{"formula": "PdAl", "sg": "P213", "case": "Cu substituting for Al, 1 in 16", "xc": "PBEsol", "substitution energy E_sub [eV]": 1.75}